According to transition-state theory on rev-vdW-DF2//r2SCAN+rVV10, MoCl5 adsorbed on a full inhibitor layer of benzotriazole (bound by benzotriazole + NH2* → C6H4N3* + NH3; 3.4 per nm²) on non-crystalline Si3N4 with 4.3 surface NH2 and 4.3 surface NH per square nanometer (1.16 nm² supercell, gas pressure 10 Pa) (remark: not checked against measurements; one patch of a glass that a learned potential made; the slab has a lower form; with estimated vibrations) has a log10 of the equilibrium fractional coverage by the intact molecule, ignoring reactions (400 °C) of -8.7. At the transition-state theory on rev-vdW-DF2//r2SCAN+rVV10 level, bis(tert-butylimido)bis(dimethylamido)molybdenum adsorbed on a full inhibitor layer of ethanol (bound by EtOH → C2H5O* + ½ H2; 5.9 per nm²) on clean Mo(110) surface (1.54 nm² supercell, gas pressure 10 Pa) (remark: not checked against measurements; with estimated vibrations) shows a log10 of the equilibrium fractional coverage by the intact molecule, ignoring reactions (250 °C) of -10.4.